{"compound": "amorphous TiO2", "system": "P on Ti's site", "method": "HSE06 hybrid DFT", "remark": "this method failed its lab check; a learned potential made the glass; the carrier often lies away from the defect", "standard deviation of the (+1/0) charge transition level above the VBM across sites [eV]": 0.10}
{"compound": "a-WO3", "system": "electrons trapped by the film itself", "method": "HSE06 hybrid DFT", "remark": "this method failed its lab check; a learned potential made the glass", "standard deviation of the (0/-1) charge transition level above the VBM across sites [eV]": 0.18, "standard deviation of the (0/-2) charge transition level above the VBM across sites [eV]": 0.17}
{"compound": "a-La2Si2O7", "system": "C incorporated on the O site (C_O)", "method": "HSE06 hybrid DFT", "remark": "this method failed its lab check; a learned potential made the glass", "standard deviation of the (+2/+1) charge transition level above the VBM across sites [eV]": 0.54, "standard deviation of the (+1/0) charge transition level above the VBM across sites [eV]": 0.39, "standard deviation of the (0/-1) charge transition level above the VBM across sites [eV]": 0.69, "standard deviation of the (-1/-2) charge transition level above the VBM across sites [eV]": 0.40, "standard deviation of the (+1/-1) charge transition level above the VBM across sites [eV]": 0.31, "standard deviation of the (0/-2) charge transition level above the VBM across sites [eV]": 0.51}
{"compound": "a-Al2O3", "system": "S incorporated on the Al site (S_Al)", "method": "HSE06 hybrid DFT", "remark": "this method failed its lab check; a learned potential made the glass", "standard deviation of the (+3/+2) charge transition level above the VBM across sites [eV]": 0.49, "standard deviation of the (+2/+1) charge transition level above the VBM across sites [eV]": 0.42, "standard deviation of the (+1/0) charge transition level above the VBM across sites [eV]": 0.26, "standard deviation of the (+3/+1) charge transition level above the VBM across sites [eV]": 0.33}
{"compound": "a-Ta2O5", "system": "Bi incorporated on the Ta site (Bi_Ta)", "method": "HSE06 hybrid DFT", "remark": "this method failed its lab check; a learned potential made the glass", "standard deviation of the (0/-1) charge transition level above the VBM across sites [eV]": 0.32, "standard deviation of the (-1/-2) charge transition level above the VBM across sites [eV]": 0.14, "standard deviation of the (0/-2) charge transition level above the VBM across sites [eV]": 0.20}
{"compound": "hydrogenated amorphous silicon, with 10% H", "system": "holes trapped by the film itself", "method": "HSE06 hybrid DFT", "remark": "this method failed its lab check in oxides; a learned potential made the glass", "standard deviation of the (+1/0) charge transition level above the VBM across sites [eV]": 0.11}
{"compound": "a-HfO2", "system": "Sr incorporated on the Hf site (Sr_Hf)", "method": "HSE06 hybrid DFT", "remark": "this method failed its lab check; a learned potential made the glass", "standard deviation of the (0/-1) charge transition level above the VBM across sites [eV]": 0.30, "standard deviation of the (-1/-2) charge transition level above the VBM across sites [eV]": 0.23, "standard deviation of the (0/-2) charge transition level above the VBM across sites [eV]": 0.22}
{"compound": "a-Si4N2O5", "system": "Fe incorporated on the Si site (Fe_Si)", "method": "HSE06 hybrid DFT", "remark": "this method failed its lab check in oxides; a learned potential made the glass; HSE06 spreads holes too much in silica; the carrier often lies away from the defect", "standard deviation of the (+1/0) charge transition level above the VBM across sites [eV]": 0.22}